compound, case, theory, remark, result
Si-terminated tetragonal MoSi2(112) with In substituted for one first-layer Si atom, -, RPBE on rescaled rev-vdW-DF2 geometries, the same calculation in rev-vdW-DF2 missed its lab check on pure metals, "In-on-Si defect formation energy E_f (chemical potentials: gas-phase InH3 − 3/2 H2 for In, elemental solid for Si) -1.78 eV; energy of segregation from the corresponding site 4.4 Å deep to this site (negative if favorable) -2.41 eV"
O in place of one Co atom 0.1 Å below the Co/Si-terminated CoSi(100) surface, O relaxes off the site, rev-vdW-DF2, this method missed its lab check on pure metals; the clean slab may be magnetic, "energy of substituting oxygen from gaseous H2O less H2 for cobalt, with the removed atom going to ferromagnetic solid cobalt -0.20 eV"